DFT results

| crystal | space group | system | functional | remark | result |
|---|---|---|---|---|---|
| intermetallic Au3Zn | P-6m2 | (11-20) surface plane, 8.7 Å thick film | DFT-r2SCAN | doubtful | electronic density of states near the Fermi level (within about 0.2 eV) 0.231 states/eV per atom |
| Au2Cu3 | - | (001) film, about 15 Å thick, with Ag for the outermost Au | DFT-HSE06 | - | electronic density of states near the Fermi level (within about 0.2 eV) 0.211 states/eV per atom |
| intermetallic CaLaPdAu | - | (110) surface slab, ca. 10 Å thick, outermost gold exchanged for silver | DFT-HSE06 | - | electronic density of states near the Fermi level (within about 0.2 eV) 0.656 states/eV per atom |
| V3WCr | C2/m | (001) surface, 5.8 Å film | r2SCAN+rVV10 | - | electronic density of states near the Fermi level (within about 0.2 eV) 1.096 states/eV per atom |
| face-centered cubic gold | - | (11-20) surface plane, 10.3 Å thick film | DFT-r2SCAN | - | electronic density of states near the Fermi level (within about 0.2 eV) 0.293 states/eV per atom |
| intermetallic Co4Ni5 | I4/mmm | (001) surface plane, 6.9 Å thick film | HISS | doubtful: the run may have ended in a false, metastable or unconverged electronic or spin state | electronic density of states near the Fermi level (within about 0.2 eV) 0.159 states/eV per atom; spin polarization near EF 54.05 %; largest on-site spin moment 2.447 Bohr magnetons |
| fluorite-type PtSn2 | - | (110) surface plane, 9.1 Å thick film | DFT (LDA) | - | electronic density of states near the Fermi level (within about 0.2 eV) 0.321 states/eV per atom |
| NbMo6 | R-3 | (10-10) surface, 10.2 Å film | DFT-HSE06 | - | electronic density of states near the Fermi level (within about 0.2 eV) 0.579 states/eV per atom |